Computed values

Within HSE06, AlMo4SiN2 (P-6m2) (constrained to the Ti4AlSiN2 lattice) is found to have a theoretical band gap Eg of 0.0 eV.

Si (C2/m) was studied in HSE06, where its theoretical band gap Eg equals 0.8 eV. In the lab, Si (cubic, Fd-3m) shows a band gap of 1.12 eV (298 K).

Zn4SSe2Te (Pmm2) was studied in LDA, where its theoretical band gap Eg equals 1.1 eV.

Within B1WC, ZnBeSe2 (P-4m2) (ε = +2% along [001], all other strain components zero) is found to have a theoretical band gap Eg of 3.2 eV.

RaPbSO6 (P312) was studied in r2SCAN, where its theoretical band gap Eg equals 1.8 eV.

InSc3O6 (R-3) was studied in LDA, where its theoretical band gap Eg equals 3.9 eV.

Within PBEsol+DMFT, HgRuSr2O6 (C2/m) (constrained to the Sr2RuZnO6 lattice) is found to have a theoretical band gap Eg of 0.0 eV.

Ba2Ca2Au4As3P (Cm) was studied in GAM, where its theoretical band gap Eg equals 0.0 eV.

Within HSE06, Ga3AlN2P2 (P3m1) is found to have a theoretical band gap Eg of 0.0 eV.

Pd2K4TeSe3 (Cm) was studied in r2SCAN, where its theoretical band gap Eg equals 1.0 eV.

LiBaSb (P63/mmc) was studied in GW (G₀W₀@HSE06), where its theoretical band gap Eg equals 1.6 eV.

GaBiS3 (P2_1/m) was studied in mTASK, where its theoretical band gap Eg equals 2.4 eV.